DFT results

Task: estimate the r2SCAN result for monoclinic BaScO(AsO₄) (space group C2/c, No. 15).
Answer: conduction-band effective mass 0.56 m_0